DFT-LDA gives orthorhombic IrF4 (iridium(IV) fluoride) (Fdd2) (remark: doubtful: the smearing may have much effect on the result) a spin polarisation near the Fermi level of -39.52 % and a largest spin moment on one atom of 0.467 μB.
BEEF-vdW predicts that a (100)-oriented surface of tetragonal CaMnRuSi2 (I-4m2) (6.0 Å film) has a theoretical band gap of 0.0 eV.
PBEsol+SOC gives a (100)-oriented surface of tetragonal UNCl (uranium nitride chloride) (P4/nmm) (11.4 Å film) a largest spin moment on one atom of 1.617 μB and a largest orbital moment on one atom, in size of 2.641 μB.
HISS predicts that a (100)-oriented surface of tetragonal Sr2MgZnBi4 (I-4m2) (4.5 Å film) (remark: doubtful: it includes the strain energy of another functional's geometry) has a surface energy of 0.4 J/m².
r2SCAN meta-GGA predicts that orthorhombic SrMg5In2 (Immm) has a density of states within about 0.4 eV of the Fermi level of 0.356 states/eV per atom.
r2SCAN+D3(BJ) predicts that an ultrathin sheet of trigonal ZrSn2S6 (P-31m) (3 layers) has a theoretical band gap of 1.1 eV.
HSE12s predicts that Sc6WSi7 (C2/c) (far pair) (remark: doubtful: the average over energy may be far from the value at the Fermi level itself, and can even change the other way) has a density of states within about 0.4 eV of the Fermi level of 0.392 states/eV per atom.
SG4 predicts that Pb_In (12-fold site) in tetragonal LaAuIn5 (P4/mmm) (1 in 20) (remark: doubtful: it includes the strain energy of another functional's geometry) has a substitution energy of 0.1 eV.
r2SCAN+rVV10 gives Cr substituting for Cd in Ag2CdSiS4 (Pmn21) (1 in 4) a net spin moment of the cell of 4 μB and a largest spin moment on one atom of 3.347 μB.
HSE06 hybrid DFT gives Cd2OSe (Pnma) a theoretical band gap of 0.5 eV.
BEEF-vdW gives hexagonal ZrMn6AlInSn4 (P-6m2) (remark: doubtful: it includes the strain energy of another functional's geometry) an energy of mixing from ZrMn6AlSn5 and ZrMn6AlIn5 in the P-6m2 structure of -6.677 meV/atom.
r2SCAN meta-GGA predicts that La2NiAl4Ge2 (I4/mmm) has a density of states within about 0.2 eV of the Fermi level of 0.507 states/eV per atom.